DFT results

## α-cristobalite SiO$_{2}$(101) with a single-silanol density of 4.9 nm⁻², band of the Hf-O stretch of OH bonded to Hf (the 3rd highest in wavenumber of 3 such; 2 modes per cell) at the reacting site after the step O-HfCl(OH)2* + H2O → O-Hf(OH)3* + HCl (earlier: HfCl4 binds at O-H and loses Cl as HCl, then H2O replaces the grafted group's Cl with OH, releasing HCl (twice)), slab model with a cell area of 1.6 nm²
DFT-PBEsol results
remark: the product may have lower forms
mean length of the stretching bonds: 2.029 Å